Calculations on a free-standing (101) film of 6 cation layers cut from tetragonal (P42/nmc) HfO2 (indexed on a 3.6 × 3.6 × 5.2 Å cell, with 2 H2O taken up on each face, doped with 2 Y for Hf and 1 O vacancy per 45 Å² cell, dopants in the outermost cation layer at the face with the lower vacuum level before doping) with PBEsol on r2SCAN+rVV10 geometries (remark: not checked against measurements; includes the doped film's leaving its phase; sensitive to the arrangement of H) yield a vacuum-level step of the doped film minus that of the undoped film (each as the originally higher-level face minus the other) of 2.90 eV.